Simulation summary

wurtzite AlAs (P6<sub>3</sub>mc, hexagonal), +1% uniaxial strain along [0001] | PBE0@PBE | calculated smallest direct gap: 3.218 eV; vs experiment: unstrained AlAs (F-43m): smallest direct gap 3.0 eV (300 K)
C<sub>6</sub>H<sub>22</sub>Br<sub>4</sub>N<sub>2</sub>Sn (P-1, triclinic), at 2 GPa | EV93 | calculated smallest direct gap: 4.464 eV
Cd1 Pb1 Se2 (P3m1, trigonal), at 8 GPa | CAM-B3LYP | calculated smallest direct gap: 3.601 eV
Cl5 Sb1 (P6<sub>3</sub>/mmc, hexagonal), at 1 GPa | DD-RSH-CAM | calculated smallest direct gap: 4.607 eV
Bi1 Mg2 O6 Sc1 (R3, rhombohedral) | DFT-r2SCAN | calculated smallest direct gap: 2.559 eV
Al4SnGeTe2 (I-4), +2.4% uniaxial strain along [110] | ωB97X | calculated smallest direct gap: 5.311 eV
Al3 In1 N4 (R3m, rhombohedral) | DFT (LDA) | calculated smallest direct gap: 1.302 eV
FeO4 (C2/c), at 1.5 GPa | DFT (LDA) | calculated smallest direct gap: 0.729 eV
1T-Lu<sub>2</sub>CCl<sub>2</sub> (P-3m1, trigonal) | HSE06+D3(BJ) | calculated smallest direct gap: 1.793 eV | hole mass (harmonic mean over directions): 0.925 m_e
Be1 Cd3 S2 Te2 (Pmm2, orthorhombic) | PBE0 | calculated smallest direct gap: 2.252 eV
C<sub>2</sub>H<sub>8</sub>CaN<sub>2</sub>O<sub>4</sub>Te<sub>2</sub> (P2<sub>1</sub>/c, monoclinic), at 8 GPa | r2SCAN+rVV10 | calculated smallest direct gap: 3.211 eV
Lu2C2N4O (C2/c), -1.5% biaxial strain in the (001) plane, other dimensions held | HLE16 | calculated smallest direct gap: 4.514 eV
Lu2 S3 (Fddd, orthorhombic) | DFT-HSE06 | calculated smallest direct gap: 2.673 eV | median energy of the optical transitions: 7.057 eV
Cd2 Hg1 Mg1 S4 (I-42m, tetragonal), +1.6% uniaxial strain along [100] | PBE0-1/3 | calculated smallest direct gap: 3.364 eV | median energy of the optical transitions: 8.215 eV
K3In2Br5 (I4/mmm) | DFT-HSE06 | calculated smallest direct gap: 2.413 eV
C<sub>14</sub>H<sub>8</sub>O<sub>2</sub> (P2<sub>1</sub>/c, monoclinic), at 1 GPa | r2SCAN0 | calculated smallest direct gap: 4.273 eV
As4 Ca1 In2 Sr2 (C2/m, monoclinic) | TASK | calculated smallest direct gap: 1.053 eV
Mo2 Se3 Te5 W2 (Cm, monoclinic), at 2 GPa | B3PW91 | calculated smallest direct gap: 1.858 eV
2H-CuAlO<sub>2</sub> (P6<sub>3</sub>/mmc, hexagonal), +2.25% shear strain between [1-100] and [0001] | MN12-SX | calculated smallest direct gap: 4.048 eV
MgZnS2 (P3m1) | DFT (LDA) | calculated smallest direct gap: 2.573 eV
Hf1 I2 Se2 (P-1, triclinic) | rev-vdW-DF2 | calculated smallest direct gap: 1.195 eV
In1 N8 Sc1 Y6 (P2/m, monoclinic) | evGW0@r2SCAN | calculated smallest direct gap: 1.090 eV
ScZrTaO6 (P42nm), +0.75% shear strain between [001] and [110] | mBEEF | calculated smallest direct gap: 3.858 eV
O1 Se1 Zn2 (P4/nmm, tetragonal) | DFT-HSE06 | calculated smallest direct gap: 1.805 eV
KAlSe2 (I-42d), at 4 GPa | GW (G0W0@r2SCAN) | calculated smallest direct gap: 4.527 eV
AlGaS3 (Pmm2), on the lattice of AlGaSe3 | DFT-PBEsol | calculated smallest direct gap: 1.429 eV
C<sub>8</sub>H<sub>18</sub>N<sub>2</sub>Se<sub>4</sub> (C2/m, monoclinic), on the lattice of C8H18N2S4 | HSE06+D3 | calculated smallest direct gap: 2.509 eV
Sr2ZrSnO6 (Fm-3m) | DFT-PBEsol | calculated smallest direct gap: 4.169 eV
C<sub>6</sub>H<sub>4</sub>S<sub>4</sub> (P-1, triclinic), at 1 GPa | HSE12 | calculated smallest direct gap: 2.864 eV | hole mass (harmonic mean over directions): 1.964 m_e
Al1 La2 Lu1 O6 (I4/m, tetragonal) | DFT-HSE06 | calculated smallest direct gap: 4.759 eV | median energy of the optical transitions: 10.35 eV
Cd1 Cs1 F5 Rb2 (Immm, orthorhombic), -1.5% biaxial strain in the (100) plane | HLE17 | calculated smallest direct gap: 6.319 eV
C<sub>14</sub>H<sub>18</sub>Br<sub>2</sub>At<sub>2</sub>N<sub>2</sub> (P-1, triclinic), +0.75% uniaxial strain along [100] | B1WC | calculated smallest direct gap: 3.457 eV